FeRu2In (space group R-3m); HSE06; theoretical band gap: 0.00 eV